Calculated properties

rev-vdW-DF2 run on Ca2Ir3As4 (No. 99), uniaxial ε_[001] = +1.5%, ε⊥ = 0 finished: calculated band-gap energy = 0.00 eV
HSE06 run on CaCo2Si2 (I4/mmm) finished: calculated band-gap energy = 0.00 eV
HSE06 run on Ba6MoWO12 (R-3), -2% biaxial strain in the (10-10) plane finished: calculated band-gap energy = 4.01 eV
PBEsol run on Ca2Zn3S3Te2 (No. 160) finished: calculated band-gap energy = 0.62 eV
HSE06 run on Hf2Pd2SiGe3 (No. 38) finished: calculated band-gap energy = 0.00 eV
HSE06 run on alpha-NbO2 (I41/a) finished: calculated band-gap energy = 1.51 eV [measured: band gap = 0.88 eV]
LDA run on TiV5 (No. 65) finished: calculated band-gap energy = 0.00 eV
r2SCAN run on Sn2Ge9Si5 (R3m) finished: calculated band-gap energy = 0.00 eV